{"compound": "Pb2HgSeTe2", "space_group": "P-3m1", "method": "PET-OMat-S (machine-learned potential)", "lowest optical-branch frequency at the BZ center (negative for an imaginary mode) [cm-1]": 26.64}